According to transition-state theory on HSE06-D3(BJ)//r2SCAN+rVV10, tetrakis(dimethylamido)hafnium adsorbed on a full inhibitor layer of aniline (bound by aniline + OH* → C6H6N* + H2O; 3.6 per nm²), less one molecule per cell, on wurtzite-structure (B4) CoO(0001) with 5.7 bridging OH per nm², standing in for the native oxide of cobalt (in-plane cell area 1.40 nm²) (remark: not checked against measurements; with estimated vibrations) has an Arrhenius E_a for molecular desorption at 250 °C of 0.99 eV, a log10 of the first-order rate constant for molecular desorption in s⁻¹ at 150 °C of 7.3, a log10 of the first-order rate constant for molecular desorption in s⁻¹ at 250 °C of 9.5 and a log10 of the first-order rate constant for molecular desorption in s⁻¹ at 350 °C of 11.1. At the transition-state theory on HSE06-D3(BJ)//r2SCAN+rVV10 level, bis(ethylcyclopentadienyl)ruthenium adsorbed on a full inhibitor layer of butylphosphonic acid (bound by BuPO3H2 + OH* → PC4H10O3* + H2O; 5.4 per nm²) on amorphous Al2O3 surface with an OH density of 7.2 nm⁻² (in-plane cell area 1.11 nm²) (remark: not checked against measurements; one patch of a glass that a learned potential made; the reference layer relaxed to a lower form; the slab has a lower form; with estimated vibrations) shows an Arrhenius E_a for molecular desorption at 250 °C of 0.62 eV, a log10 of the first-order rate constant for molecular desorption in s⁻¹ at 150 °C of 10.8 and a log10 of the first-order rate constant for molecular desorption in s⁻¹ at 250 °C of 12.2. According to transition-state theory on rev-vdW-DF2//r2SCAN+rVV10, acetylacetone (enol) adsorbed on β-Si3N4(0001) with 6.0 × 10¹⁴ cm⁻² OH and 6.0 × 10¹⁴ cm⁻² NH (in-plane cell area 1.50 nm²) (remark: not checked against measurements; the slab has a lower form) has an Arrhenius E_a for molecular desorption at 250 °C of 0.58 eV, a log10 of the first-order rate constant for molecular desorption in s⁻¹ at 150 °C of 10.2, a log10 of the first-order rate constant for molecular desorption in s⁻¹ at 250 °C of 11.6, a log10 of the first-order rate constant for molecular desorption in s⁻¹ at 350 °C of 12.4 and a log10 of the first-order rate constant for molecular desorption in s⁻¹ at 450 °C of 13.0. At the transition-state theory on rev-vdW-DF2//r2SCAN+rVV10 level, H2O adsorbed on a full inhibitor layer of bis(dimethylamino)dimethylsilane (bound by SiMe2(NMe2)2 + H* → SiC4H12N* + C2H7N; 2.0 per nm²) on amorphous TiO2 surface with an OH density of 4.1 nm⁻² (in-plane cell area 1.46 nm²) (remark: r2SCAN+rVV10 missed its lab check on layers' densities and losses; one patch of a glass that a learned potential made) shows an Arrhenius E_a for molecular desorption at 250 °C of 0.51 eV, a log10 of the first-order rate constant for molecular desorption in s⁻¹ at 150 °C of 10.7, a log10 of the first-order rate constant for molecular desorption in s⁻¹ at 250 °C of 11.8, a log10 of the first-order rate constant for molecular desorption in s⁻¹ at 350 °C of 12.6 and a log10 of the first-order rate constant for molecular desorption in s⁻¹ at 450 °C of 13.2. At the transition-state theory on optB88-vdW//r2SCAN+rVV10 level, tetrakis(dimethylamido)hafnium adsorbed on a full inhibitor layer of (dimethylamino)trimethylsilane (bound by SiMe3(NMe2) → SiC5H14N* + ½ H2; 2.0 per nm²), less one molecule per cell, on clean W(110) (in-plane cell area 1.48 nm²) (remark: not checked against measurements; with estimated vibrations) shows an Arrhenius E_a for molecular desorption at 250 °C of 1.93 eV, a log10 of the first-order rate constant for molecular desorption in s⁻¹ at 150 °C of 0.6, a log10 of the first-order rate constant for molecular desorption in s⁻¹ at 250 °C of 5.1 and a log10 of the first-order rate constant for molecular desorption in s⁻¹ at 350 °C of 8.0. At the transition-state theory on rev-vdW-DF2//r2SCAN+rVV10 level, MoO2Cl2 adsorbed on a full inhibitor layer of butanethiol (bound by BuSH → C4H9S* + H*; 0.8 per nm²) on bare amorphous HfO2 (1.19 nm² cell) (remark: not checked against measurements; one patch of a glass that a learned potential made; with estimated vibrations) shows an Arrhenius E_a for molecular desorption at 400 °C of 2.01 eV, a log10 of the first-order rate constant for molecular desorption in s⁻¹ at 250 °C of -0.7, a log10 of the first-order rate constant for molecular desorption in s⁻¹ at 400 °C of 3.6 and a log10 of the first-order rate constant for molecular desorption in s⁻¹ at 550 °C of 6.3. According to transition-state theory on rev-vdW-DF2//r2SCAN+rVV10, tetrakis(dimethylamido)titanium adsorbed on amorphous SiO2 with 4.1 OH per nm² (1.45 nm² cell) (remark: not checked against measurements; one patch of a glass that a learned potential made; the slab has a lower form) has an Arrhenius E_a for molecular desorption at 250 °C of 1.07 eV, a log10 of the first-order rate constant for molecular desorption in s⁻¹ at 150 °C of 7.6, a log10 of the first-order rate constant for molecular desorption in s⁻¹ at 250 °C of 10.0, a log10 of the first-order rate constant for molecular desorption in s⁻¹ at 350 °C of 11.7 and a log10 of the first-order rate constant for molecular desorption in s⁻¹ at 450 °C of 12.8. According to transition-state theory on r2SCAN+rVV10, RuO4 adsorbed on a full inhibitor layer of butylphosphonic acid (bound by BuPO3H2 → PC4H10O3* + ½ H2; 5.6 per nm²) on TiN(100) (clean surface) (in-plane cell area 1.78 nm²) (remark: not checked against measurements; the adsorbed precursor is ionized, so this holds only at about one per cell; with estimated vibrations) has an Arrhenius E_a for molecular desorption at 250 °C of 0.73 eV, a log10 of the prefactor of molecular desorption in s⁻¹ at 250 °C of 15.4, a log10 of the first-order rate constant for molecular desorption in s⁻¹ at 150 °C of 6.6, a log10 of the first-order rate constant for molecular desorption in s⁻¹ at 250 °C of 8.3 and a log10 of the first-order rate constant for molecular desorption in s⁻¹ at 350 °C of 9.4.